Calculated properties

α-cristobalite SiO2(101) with 4.9 single silanols per nm², Sb atom (in C2H5OSb; bonded to O, and to O of the surface) of the adsorbed product of the step O-Sb(OEt)2* + H → O-Sb(OEt)* + EtOH (earlier: Sb(OEt)3 binds at O-H and loses OEt as EtOH), coverage 0.61 per nm²; HSE06 ΔSCF on r2SCAN+rVV10 geometries (remark: not checked against measurements; the product may have lower forms; less sure, as electrons probably drifted into a level that the hole pulls down; about the mean of a spin-split line); core-level Sb 3d5/2 binding-energy shift (relative to Sb bonded to 3 O in gaseous Sb(OEt)3) -0.27 eV
the product complex of the gas-phase protolysis Rh(hfac)(CO)2 + HCl → RhCl(CO)2 + Hhfac, singlet; Hhfac: hexafluoroacetylacetone (enol), hfac: hexafluoroacetylacetonate; ωB97X-D3(BJ); relative entropy at 298 K and 1 bar (vs. separated reactants) -122.8 J/(mol K); net charge of the first reactant fragment from Hirshfeld population analysis 0.17 e
bilayer of GaSe-type Ga2SSe (S-Ga-Ga-Se from the bottom) on PtSe2 midway between AbC AccA and AbC BaaB stacking, sites lettered from the bottom, anions in capitals, strained to a common lattice; DFT-LDA (remark: not checked against measurements); energy relative to AbC AccA stacking 18.32 meV per unit cell; d<sub>int</sub> (distance between the layers' facing atomic planes) 3.054 Å; potential step (top vacuum minus bottom vacuum) 337.6 mV
Sc(N(CH3)2)2 adsorbed on Sc/Si-terminated ScSi(010) (axes c < a < b); optB88-vdW//rev-vdW-DF2 (remark: the same calculation in rev-vdW-DF2 missed its lab check); formation energy referenced to solid Sc and gas-phase CH<sub>4</sub>, NH<sub>3</sub> and H<sub>2</sub> 0.73 eV
In-Ga-Zn oxide (amorphous, 2:3:1 metal atomic ratio), H atom (of a hydroxyl; nearest O at 0.977 and 2.03 Å; its O has In at 2.11 Å (which has 5 O), In at 2.46 Å (6 O), In at 2.51 Å (5 O)) at interstitial H (charge -1; as a hydroxyl; nearest metals In at 2.6 Å, Ga at 2.8 Å, In at 2.9 Å, Ga at 3.0 Å and In at 3.1 Å); HSE06 on r2SCAN geometries (remark: such values missed their lab check, which had only other elements; a learned potential made the glass; metals trap two of the electrons, and in HSE06 such forms are almost never as stable as charge +1; includes a lasting rearrangement of the glass); C_Q (e²qQ/h) of ²H 0.263 MHz; quadrupolar asymmetry parameter η<sub>Q</sub> 0.06
homogeneous gas-phase protolytic reaction between MoO<sub>2</sub>(NH<sub>2</sub>)Cl and NH<sub>3</sub> producing MoO<sub>2</sub>(NH<sub>2</sub>)<sub>2</sub> and HCl; PW6B95-D3(BJ)//ωB97X-D3(BJ) (remark: the same calculation in ωB97M-V missed its lab check on transition metals' reaction enthalpies); enthalpy change of the reaction at 298 K 63.3 kJ mol⁻¹
Ti(0001) with 3.4 Cl per nm² on its terrace, etch step *TiCl3 + *Cl → TiCl4(g) (the Ti is an adatom, and takes Cl from the terrace), 1.19 nm² cell; r2SCAN+rVV10 (remark: not checked against measurements; r2SCAN+rVV10's magnetism here may be an artefact); ΔE to the separated products 5.43 eV; ΔE<sub>reaction</sub> (product adsorbed, most stable form found) 0.22 eV; product desorption energy from the most stable adsorption geometry found 5.20 eV
carborundum (100) surface [F-43m], 19.6 Å slab, relaxed in the 1×1 cell, cut between atomic planes 1.09 Å apart, with Si outermost on one side and C on the other, on the side cut with Si outermost, for the outermost Si atom; r²SCAN (remark: may depend on the slab's thickness); out-of-plane displacement Δz from the bulk site (positive outward) 0.01 Å; displacement parallel to the surface from the ideal bulk site 0.00 Å; QTAIM atomic charge 1.33 e; d<sub>min</sub>(Si-C) 1.9 Å
molybdenum [Im-3m], (100) cleavage through a layer of substitutional Zr on Mo sites, 2.52 Zr per nm² or 1 per 4 primitive cells of the plane, neutral cell, cut between atomic planes 1.58 Å apart; PBEsol on rescaled r2SCAN geometries (remark: not checked against measurements; may be of another magnetic state); relaxed W<sub>sep</sub> (total for the two surfaces) 6.61 J/m^2
gaseous InMe(acac), name: (acetylacetonato)(methyl)indium; binary-encounter-Bethe (BEB) theory on G0W0 levels//ωB97X-D3(BJ) (remark: not checked against measurements); peak position of the electron-impact ionization cross section 78 eV
an O vacancy near the interface of orthorhombic Hf0.5Zr0.5O2(100) on amorphous Al2O3, 4.2 Å into the amorphous Al2O3 from interface 1, at a site bonded to 3 Al; HSE (remark: one site in one model; not converged with the cell's size; a lower structure may be missing; this method missed its lab check); defect effective U parameter centered on charge state +1 -0.23 eV
HI* → H* + I* on Si-terminated Mo<sub>5</sub>Si<sub>3</sub>(110); r2SCAN+rVV10//rev-vdW-DF2 (remark: the same calculation in rev-vdW-DF2 missed its lab check); intrinsic activation energy of the surface step, from the adsorbed reactant 0.10 eV; E<sub>TS</sub> relative to the gas-phase reactant -0.47 eV
amorphous ternary oxide containing indium and gallium in a mole ratio of 1 to 2, Ga atom (neighbours O at 1.80, 1.92 and 1.92 Å; H at 1.55 Å; nearest metal Ga at 2.85 Å; 1.55 Å from the defect) at an O vacancy holding one H (charge -1; as H on metal; the missing O was bonded to 2 In and 1 Ga; nearest metals In at 1.9 Å, In at 1.9 Å, Ga at 1.9 Å, In at 3.3 Å and Ga at 3.5 Å); r²SCAN (remark: such values missed their lab check; a learned potential made the glass; metals trap two of the electrons, and in HSE06 such forms are almost never as stable as charge +1); C_Q(⁷¹Ga) 32.6 MHz; quadrupolar asymmetry parameter η<sub>Q</sub> 0.72
bare InP(110), etch step CH3Cl(g) → CH3 (on 1 P) + Cl (on 1 In) (CH3Cl breaking its C-Cl bond), 1.47 nm² cell; r2SCAN+rVV10; Cl-C separation at the saddle point (bond broken in the reaction) 2.18 Å; lower bound on ν‡, the imaginary frequency at the saddle point 427 cm⁻¹
tetragonal magnesium difluoride, beryllium atom occupying a magnesium lattice site; DD-RSH-CAM; q<sub>max</sub> (stable charge states) 1 e; lowest stable charge state 0.00 e
monoclinic zirconium oxide, hafnium atom occupying a zirconium lattice site next to a scandium atom occupying a zirconium lattice site, charge -1, atom: Hf with 7 O at 2.06 to 2.26 Å, part of the defect; HSE06 ΔSCF on r2SCAN geometries (remark: such values missed their lab check, which had only other elements; the frozen core may make Hf's shifts 10 to 20% too large); Hf 4f XPS chemical shift vs. Hf on the Zr site (q = 0) -0.19 eV